Calculated properties

- cobalt in Fm$\bar{3}$m, #225, freestanding (100) thin film (t = 0.69 nm), 4 monolayers, 300 K, transport along [001]: RPBE on rescaled PBEsol geometries (remark: not checked against measurements; a lower magnetic state may have been missed) width-normalised Sharvin conductance G$_{Sh}$/W 13.3 G₀/nm, ballistic conductance per unit area 1.45 ×10¹⁵ S/m², ballistic G/A as a fraction of the bulk value 0.881, σ/σ$_{bulk}$ (same constant τ) 0.971, majority-spin fraction of the ballistic conductance 36 %
- aluminum in Fm$\bar{3}$m, #225, freestanding (111) thin film (t = 0.69 nm), 3 layers of atoms, upper face decorated with ordered oxygen adatoms (7.3 nm⁻²), J ∥ [10$\bar{1}$], T = 300 K: RPBE on rescaled r²SCAN geometries (remark: not checked against measurements) width-normalised Sharvin conductance G$_{Sh}$/W 5.98 G₀/nm, ballistic conductance per unit area 0.659 ×10¹⁵ S/m², ballistic G/A as a fraction of the bulk value 0.457, σ/σ$_{bulk}$ (same constant τ) 0.257, ballistic conductance relative to the clean film along the same crystal direction 0.558
- TiSi in Pnma, free-standing 0.75 nm thick (001) film, 12 atomic layers, both faces Si/Ti-terminated and cut 1.13 Å above the next Si/Ti layer, 300 K, current along [100]: r2SCAN (remark: not checked against measurements; very sensitive to the Fermi level) Sharvin conductance per width G$_{Sh}$/W at a Fermi-level offset of -0.2 eV 3.05 G₀/nm, Sharvin conductance per width G$_{Sh}$/W at a Fermi-level offset of -0.1 eV 3.27 G₀/nm, Sharvin conductance per width G$_{Sh}$/W at a Fermi-level offset of +0.1 eV 1.74 G₀/nm, Sharvin conductance per width G$_{Sh}$/W at a Fermi-level offset of +0.2 eV 2.75 G₀/nm
- tantalum in Im$\bar{3}$m, #229, freestanding (110) thin film (t = 0.7 nm), 3 layers of atoms, upper face decorated with ordered chlorine adatoms (6.5 nm⁻²), J ∥ [001], T = 300 K: PBEsol on rescaled r²SCAN geometries (remark: not checked against measurements) Sharvin conductance per width G$_{Sh}$/W at a Fermi-level offset of -0.2 eV 12.4 G₀/nm, Sharvin conductance per width G$_{Sh}$/W at a Fermi-level offset of -0.1 eV 11.9 G₀/nm, Sharvin conductance per width G$_{Sh}$/W at a Fermi-level offset of +0.1 eV 11.1 G₀/nm, Sharvin conductance per width G$_{Sh}$/W at a Fermi-level offset of +0.2 eV 10.7 G₀/nm
- MoP in P-6m2, free-standing 3.08 nm thick (10-10) film, 22 atomic layers, unlike faces with the top one P-terminated, 300 K, current along [0001]: RPBE on rescaled r²SCAN geometries (remark: not checked against measurements) Sharvin conductance per width G$_{Sh}$/W at a Fermi-level offset of -0.2 eV 25.2 G₀/nm, Sharvin conductance per width G$_{Sh}$/W at a Fermi-level offset of -0.1 eV 23.5 G₀/nm, Sharvin conductance per width G$_{Sh}$/W at a Fermi-level offset of +0.1 eV 22.3 G₀/nm, Sharvin conductance per width G$_{Sh}$/W at a Fermi-level offset of +0.2 eV 21.4 G₀/nm
- Ir in Fm-3m, free-standing 2.22 nm thick (111) film, 10 atomic layers, 300 K, current along [1-21]: RPBE on rescaled r²SCAN geometries (remark: not checked against measurements) width-normalised Sharvin conductance G$_{Sh}$/W 49.5 G₀/nm, ballistic conductance per unit area 1.71 ×10¹⁵ S/m², ballistic G/A as a fraction of the bulk value 0.866, σ/σ$_{bulk}$ (same constant τ) 0.727
- niobium in Im$\bar{3}$m, #229, freestanding (110) thin film (t = 1.88 nm), 8 monolayers, 300 K, transport along [001]: PBEsol + non-self-consistent spin-orbit coupling on rescaled r²SCAN geometries (remark: not checked against measurements) width-normalised Sharvin conductance G$_{Sh}$/W 40.4 G₀/nm, ballistic conductance per unit area 1.68 ×10¹⁵ S/m², ballistic G/A as a fraction of the bulk value 0.853, σ/σ$_{bulk}$ (same constant τ) 0.779
- cobalt aluminide in Pm$\bar{3}$m, #221, freestanding (110) thin film (t = 0.2 nm), 1 atom thick, at 300 K, current in the [1$\bar{1}$0] direction: r²SCAN on rescaled PBEsol geometries (remark: not checked against measurements) Sharvin conductance per width G$_{Sh}$/W at a Fermi-level offset of -0.2 eV 2.74 G₀/nm, Sharvin conductance per width G$_{Sh}$/W at a Fermi-level offset of -0.1 eV 2.81 G₀/nm, Sharvin conductance per width G$_{Sh}$/W at a Fermi-level offset of +0.1 eV 3.14 G₀/nm, Sharvin conductance per width G$_{Sh}$/W at a Fermi-level offset of +0.2 eV 3.71 G₀/nm
- tantalum arsenide in I4$_1$md, #109, freestanding (100) thin film (t = 0.52 nm), 3 monolayers, 300 K, transport along [001]: PBEsol + non-self-consistent spin-orbit coupling on rescaled r²SCAN geometries (remark: not checked against measurements; very sensitive to the Fermi level) width-normalised Sharvin conductance G$_{Sh}$/W 1.33 G₀/nm, ballistic conductance per unit area 0.201 ×10¹⁵ S/m², ballistic G/A as a fraction of the bulk value 10.3, σ/σ$_{bulk}$ (same constant τ) 7.15
- WC in P-6m2, free-standing 0.76 nm thick (10-10) film, 6 atomic layers, unlike faces with the top one C-terminated, 300 K, current along [0001]: r2SCAN (remark: not checked against measurements; a lower magnetic state may have been missed; magnetic here, unlike the bulk, perhaps spuriously; functionals differ widely on its moments) Sharvin conductance per width G$_{Sh}$/W at a Fermi-level offset of -0.2 eV 7.80 G₀/nm, Sharvin conductance per width G$_{Sh}$/W at a Fermi-level offset of -0.1 eV 8.28 G₀/nm, Sharvin conductance per width G$_{Sh}$/W at a Fermi-level offset of +0.1 eV 8.38 G₀/nm, Sharvin conductance per width G$_{Sh}$/W at a Fermi-level offset of +0.2 eV 8.29 G₀/nm
- tungsten disilicide in I4/mmm, #139, freestanding (001) thin film (t = 0.78 nm), 6 atomic planes, Si termination top and bottom, bulk-truncated d$_{12}$(Si–W) = 1.29 Å, 300 K, I ∥ [010]: PBEsol on rescaled r²SCAN geometries (remark: not checked against measurements) Sharvin conductance per width G$_{Sh}$/W at a Fermi-level offset of -0.2 eV 7.64 G₀/nm, Sharvin conductance per width G$_{Sh}$/W at a Fermi-level offset of -0.1 eV 5.94 G₀/nm, Sharvin conductance per width G$_{Sh}$/W at a Fermi-level offset of +0.1 eV 7.69 G₀/nm, Sharvin conductance per width G$_{Sh}$/W at a Fermi-level offset of +0.2 eV 7.70 G₀/nm
- Ru in P63/mmc, free-standing 1.76 nm thick (11-20) film, 13 atomic layers, 300 K, current along [0001]: PBEsol on rescaled r²SCAN geometries (remark: not checked against measurements; functionals differ widely on its moments) width-normalised Sharvin conductance G$_{Sh}$/W 25.9 G₀/nm, ballistic conductance per unit area 1.15 ×10¹⁵ S/m², ballistic G/A as a fraction of the bulk value 0.678, σ/σ$_{bulk}$ (same constant τ) 0.387
- rhodium in Fm$\bar{3}$m, #225, freestanding (110) thin film (t = 0.67 nm), 5 layers of atoms, upper face decorated with ordered nitrogen adatoms (9.8 nm⁻²), J ∥ [001], T = 300 K: PBEsol on rescaled r²SCAN geometries (remark: not checked against measurements; functionals differ widely on its moments) Sharvin conductance per width G$_{Sh}$/W at a Fermi-level offset of -0.2 eV 9.20 G₀/nm, Sharvin conductance per width G$_{Sh}$/W at a Fermi-level offset of -0.1 eV 10.5 G₀/nm, Sharvin conductance per width G$_{Sh}$/W at a Fermi-level offset of +0.1 eV 11.5 G₀/nm, Sharvin conductance per width G$_{Sh}$/W at a Fermi-level offset of +0.2 eV 10.2 G₀/nm
- vanadium disilicide in P6$_2$22, #180, freestanding (0001) thin film (t = 0.84 nm), 4 monolayers, 300 K, transport along [10$\bar{1}$0]: r2SCAN (remark: not checked against measurements; magnetic here, unlike the bulk, perhaps spuriously) width-normalised Sharvin conductance G$_{Sh}$/W 3.13 G₀/nm, ballistic conductance per unit area 0.287 ×10¹⁵ S/m², ballistic G/A as a fraction of the bulk value 0.715, σ/σ$_{bulk}$ (same constant τ) 1.10, majority-spin fraction of the ballistic conductance 35 %
- Al3Ti in I4/mmm, free-standing 1.93 nm thick (001) film, D022 structure, 9 atomic layers, both faces Al-terminated, 300 K, current along [010]: r2SCAN (remark: not checked against measurements) width-normalised Sharvin conductance G$_{Sh}$/W 8.45 G₀/nm, ballistic conductance per unit area 0.340 ×10¹⁵ S/m², ballistic G/A as a fraction of the bulk value 0.617, σ/σ$_{bulk}$ (same constant τ) 0.499
- ruthenium aluminide in Pm$\bar{3}$m, #221, freestanding (111) thin film (t = 1.12 nm), 13 atomic planes, Al termination on each side, ordered N adsorption on the top surface at 6.5 atoms nm⁻², [10$\bar{1}$] transport at 300 K: PBEsol on rescaled r²SCAN geometries (remark: not checked against measurements) width-normalised Sharvin conductance G$_{Sh}$/W 8.94 G₀/nm, ballistic conductance per unit area 0.620 ×10¹⁵ S/m², ballistic G/A as a fraction of the bulk value 0.452, σ/σ$_{bulk}$ (same constant τ) 0.190, ballistic conductance relative to the clean film along the same crystal direction 0.824
- cobalt disilicide in Fm$\bar{3}$m, #225, freestanding (111) thin film (t = 2.45 nm), 24 atomic planes, Si termination top and bottom, bulk-truncated d$_{12}$(Si–Co) = 0.77 Å, 300 K, I ∥ [10$\bar{1}$]: PBEsol on rescaled r²SCAN geometries (remark: not checked against measurements) Sharvin conductance per width G$_{Sh}$/W at a Fermi-level offset of -0.2 eV 26.1 G₀/nm, Sharvin conductance per width G$_{Sh}$/W at a Fermi-level offset of -0.1 eV 24.1 G₀/nm, Sharvin conductance per width G$_{Sh}$/W at a Fermi-level offset of +0.1 eV 23.0 G₀/nm, Sharvin conductance per width G$_{Sh}$/W at a Fermi-level offset of +0.2 eV 20.4 G₀/nm
- platinum in Fm$\bar{3}$m, #225, freestanding (111) thin film (t = 1.81 nm), 8 monolayers, 300 K, transport along [10$\bar{1}$]: PBEsol (remark: not checked against measurements) width-normalised Sharvin conductance G$_{Sh}$/W 43.8 G₀/nm, ballistic conductance per unit area 1.87 ×10¹⁵ S/m², ballistic G/A as a fraction of the bulk value 0.877, σ/σ$_{bulk}$ (same constant τ) 0.699
- ZrN in Fm-3m, free-standing 0.23 nm thick (100) film, 1 atomic layer, 300 K, current along [001]: PBEsol + non-self-consistent spin-orbit coupling on rescaled r²SCAN geometries (remark: not checked against measurements; a slightly lower magnetic state may exist) Sharvin conductance per width G$_{Sh}$/W at a Fermi-level offset of -0.2 eV 3.42 G₀/nm, Sharvin conductance per width G$_{Sh}$/W at a Fermi-level offset of -0.1 eV 4.04 G₀/nm, Sharvin conductance per width G$_{Sh}$/W at a Fermi-level offset of +0.1 eV 4.96 G₀/nm, Sharvin conductance per width G$_{Sh}$/W at a Fermi-level offset of +0.2 eV 5.36 G₀/nm
- molybdenum disilicide in I4/mmm, #139, freestanding (110) thin film (t = 0.68 nm), 3 layers of atoms, upper face decorated with ordered nitrogen adatoms (5.6 nm⁻²), J ∥ [1$\bar{1}$0], T = 300 K: PBEsol on rescaled r²SCAN geometries (remark: not checked against measurements) width-normalised Sharvin conductance G$_{Sh}$/W 3.39 G₀/nm, ballistic conductance per unit area 0.388 ×10¹⁵ S/m², ballistic G/A as a fraction of the bulk value 3.19, σ/σ$_{bulk}$ (same constant τ) 2.24, ballistic conductance relative to the clean film along the same crystal direction 0.596
- Mo in Im-3m, free-standing 1.82 nm thick (111) film, 20 atomic layers, 300 K, current along [1-21]: PBEsol on rescaled r²SCAN geometries (remark: not checked against measurements) Sharvin conductance per width G$_{Sh}$/W at a Fermi-level offset of -0.2 eV 12.2 G₀/nm, Sharvin conductance per width G$_{Sh}$/W at a Fermi-level offset of -0.1 eV 10.2 G₀/nm, Sharvin conductance per width G$_{Sh}$/W at a Fermi-level offset of +0.1 eV 10.1 G₀/nm, Sharvin conductance per width G$_{Sh}$/W at a Fermi-level offset of +0.2 eV 11.8 G₀/nm
- nickel disilicide in Fm$\bar{3}$m, #225, freestanding (111) thin film (t = 4.04 nm), 39 atomic planes, Si termination top and bottom, bulk-truncated d$_{12}$(Si–Ni) = 0.78 Å, 300 K, I ∥ [1$\bar{2}$1]: PBEsol on rescaled r²SCAN geometries (remark: not checked against measurements) Sharvin conductance per width G$_{Sh}$/W at a Fermi-level offset of -0.2 eV 22.6 G₀/nm, Sharvin conductance per width G$_{Sh}$/W at a Fermi-level offset of -0.1 eV 24.3 G₀/nm, Sharvin conductance per width G$_{Sh}$/W at a Fermi-level offset of +0.1 eV 28.5 G₀/nm, Sharvin conductance per width G$_{Sh}$/W at a Fermi-level offset of +0.2 eV 30.1 G₀/nm
- Os in P63/mmc, free-standing 1.1 nm thick (11-20) film, 8 atomic layers, 300 K, current along [1-100]: r2SCAN (remark: not checked against measurements; the relaxation wasn't fully converged; magnetic here, unlike the bulk, perhaps spuriously; functionals differ widely on its moments) width-normalised Sharvin conductance G$_{Sh}$/W 9.92 G₀/nm, ballistic conductance per unit area 0.701 ×10¹⁵ S/m², ballistic G/A as a fraction of the bulk value 0.624, σ/σ$_{bulk}$ (same constant τ) 0.230, majority-spin fraction of the ballistic conductance 54 %
- nickel monosilicide in Pnma, #62, freestanding (010) thin film (t = 0.67 nm), 4 layers of atoms, upper face decorated with ordered fluorine adatoms (3.5 nm⁻²), J ∥ [100], T = 300 K: PBEsol on rescaled r²SCAN geometries (remark: not checked against measurements) width-normalised Sharvin conductance G$_{Sh}$/W 4.61 G₀/nm, ballistic conductance per unit area 0.537 ×10¹⁵ S/m², ballistic G/A as a fraction of the bulk value 0.821, σ/σ$_{bulk}$ (same constant τ) 0.496, ballistic conductance relative to the clean film along the same crystal direction 0.779